Formula & Symmetry & Case & Theory & Remark & Result \\
\hline
Mg2ScPd & F-43m & (110) surface, 7.1 Å film & DFT-HSE06 & doubtful: it includes the strain energy of another functional's geometry & surface energy γ 0.96 J/m² \\
orthorhombic Cd2HgS2Se & #44 & - & DFT-r2SCAN & - & formation energy from the elements -0.61 eV atom⁻¹ \\
hexagonal nickel boride (Ni7B3) & #186 & - & HSEsol & - & density of electronic states g(E) within roughly 0.4 eV on either side of the Fermi level 0.329 states/eV per atom \\
monoclinic Tl2HSBr & #11 & - & DFT-r2SCAN & - & calculated smallest direct gap 2.222 eV \\
clinopyroxene NaFeGe2O6 & - & (001) facet, 7.9 Å film & r²SCAN+rVV10 & not the ground state & total magnetic moment per atom 0.50 μB per atom \\
monoclinic Sn3S2Se4 & #12 & freestanding sheet, 2 layers & rev-vdW-DF2 & - & valence band maximum below the vacuum level 6.22 eV \\
TiNb10 & C2/m & (001) surface, 18.5 Å film & MS-PBEl & doubtful: it includes the strain energy of another functional's geometry & surface energy γ 2.52 J/m² \\
BaZnTiSe4 & P4/nbm & (100) surface, 12.2 Å film & DFT-r2SCAN & - & surface energy γ 0.23 J/m² \\
trigonal Co6PdNi intermetallic & #156 & (11-20) facet, 3.8 Å film & DFT-PBEsol & - & total magnetic moment per atom 1.53 μB per atom \\
tetragonal titanium manganese selenide (Ti4MnSe8) & #119 & neutral Ti vacancy (V_Ti), 26-atom cell, from the pure elements & PET-OMat-S (machine-learned potential) & - & defect formation enthalpy ΔH_f 3.21 eV \\
HfTiW14 & Cmmm & neutral W vacancy (site 2 of 6), 32-atom cell & DFT-HSE06 & - & density of electronic states g(E) within roughly 0.4 eV on either side of the Fermi level 0.473 states/eV per atom \\
tetragonal Cs2InCrI2Cl4 & #139 & - & HISS & - & calculated bandgap 1.71 eV \\